Calculated properties

crystal; space group; case; method; remark; result
Rb2H2Te; C2/c; -; DFT (PBEsol); doubtful; hole conductivity effective mass (directional harmonic mean) 2.733 m₀
PdAg5Sn2; P3m1; neutral palladium vacancy, 32-site supercell; DFT (PBEsol); -; "mean radial displacement of the defect's first coordination shell (positive outward) -0.042 Å; maximum atomic displacement in the host lattice 0.092 Å"